Simulation summary

Q: What does HSE06 hybrid DFT give for Ca$_{5}$La$_{6}$PdGa$_{18}$O$_{6}$S$_{36}$ (P1)?
A: The volume is 22.1 Å³/atom.

Q: What does r2SCAN meta-GGA give for the (100) facet of CCTO (Im-3) (on: anion)?
A: The adsorption energy of H on an anion is -0.70 eV.

Task: estimate the r2SCAN meta-GGA result for the (02-21) facet of Na$_{2}$Ag$_{3}$MgTe$_{4}$ (P-3m1).
Answer: work function 5.09 eV

Task: estimate the r2SCAN meta-GGA result for ordered PtGe$_{0.5}$Si$_{0.5}$ (P2$_{1}$/m).
Answer: volume 15.8 Å³/atom

Task: estimate the HSE06 hybrid DFT result for NaSbOF$_{4}$ (C2/c).
Answer: computed least direct gap 5.49 eV and computed band gap with spin-orbit coupling 5.50 eV

Q: What does r²SCAN+rVV10 give for Rb$_{2}$NiTe$_{2}$ (C2/m)?
A: The density is 4.91 g/cm³, the energy above competing phases is 36 meV/atom and the cohesive energy is 3.09 eV/atom.

Q: What does r²SCAN+rVV10 give for Li$_{2}$MgCl$_{4}$ (P4$_{1}$22)?
A: The volume is 19.8 Å³/atom.

Q: What does r2SCAN meta-GGA give for NbSiP (C2/m)?
A: The volume is 15.7 Å³/atom.